Crystal, Space group, Case, Method, Result
NbAs, I41md, "(110) surface, 6.1 Å film", GGA-PBEsol, mean nearest-neighbor separation 2.546 Å; slab thickness between the outermost nuclei 5.007 Å; smallest interatomic separation 2.442 Å
TaN, -, "film, in (11-20) orientation,, about 10 Å thick", GGA-PBEsol, theoretical band-gap energy 0.0 eV